Calculated properties

Gd4C2Cl5 (#71); r2SCAN+rVV10; density: 5.85 g/cm³; cohesive energy: 5.48 eV/atom; states at Fermi level: 0.09 per eV per atom
BaAl2O(BO3)2 (#5), spin polarization neglected; r2SCAN; formation energy: -3.02 eV/atom
NiCr3O6 (#146); r2SCAN+rVV10; largest atomic moment: 2.22 μB; magnetisation: 0.00 T
RbCd4As3 (P4/mmm), temperature: 300, doping: 20; r2SCAN with spin-orbit coupling; conductivity mass with 10²⁰ electrons per cm³ at 300 K: 0.23 mₑ; peak power factor with electrons at 300 K for 10 fs: 1.0 μW/(cm K²); peak power factor with electrons at 300 K for 10 fs along the best axis: 11.3 μW/(cm K²); conductivity mass with 10²⁰ holes per cm³ at 300 K: 0.87 mₑ; peak power factor with holes at 300 K for 10 fs: 3.2 μW/(cm K²); peak power factor with holes at 300 K for 10 fs along the best axis: 8.8 μW/(cm K²)
Bi3AlTeCl4 (#166); HSE06; calculated least direct gap: 1.79 eV
(H3PO)(PI3) (#1); r2SCAN+D4; volume: 23.7 Å³/atom
Cs2Au5 (#194); r2SCAN; formation energy: -0.23 eV/atom
Mg2Ni6B (#225); PBE; net magnetic moment: 0.00 μB/atom